crystal  symmetry  system  theory  result
ZrVSe₂Te₂  -  2D sheet, +1.6% in-plane biaxial strain  PET-OMat-S (machine-learned potential)  energy relative to the unstrained structure 3.563 meV per atom; average in-plane stress σ2D (+ tensile, − compressive) 0.887 N/m
AgCu₂Ti₂  R3m  -  PBE  density 7.168 g cm⁻³; average nearest-neighbor distance 2.737 Å; unit-cell edge length a 2.791 Å; unit-cell parameter c 34.07 Å; mean distance between the titanium site and the 12 closest atoms 2.787 Å
GaSBr  Pmmn  -  r²SCAN  hole conductivity effective mass (directional harmonic mean) 0.722 mₑ
MoN  I4/mmm  -  PBE+D3(BJ)  density of states within about 0.2 eV of the Fermi energy 0.459 states/eV per atom; Fermi-surface average of vF 4.853 10⁵ m/s; energy difference ΔE with respect to the P63mc phase 333.0 meV per atom
GeTe  -  2D sheet  r²SCAN  ionization energy 4.34 eV
thortveitite-type In₂Si₂O₇  -  uniaxial strain ∥ [100]: +2.4%, transverse dimensions constant  PET-OMat-S (machine-learned potential)  energy relative to the unstrained structure 5.288 meV per atom; uniaxial stress (+ tensile, − compressive) 5.522 GPa
C15 ZrMn₂  -  -  PBEsol  density 8.023 g cm⁻³; average nearest-neighbor distance 2.592 Å; unit-cell edge length a 6.931 Å; mean distance between the manganese site and the 6 closest atoms 2.451 Å
ScGe₂SbTe₅  P3m1  ε_biax = -1% in the (0001) plane  LDA  energy relative to the unstrained structure 1.601 meV per atom; average in-plane stress (tensile positive) -0.922 GPa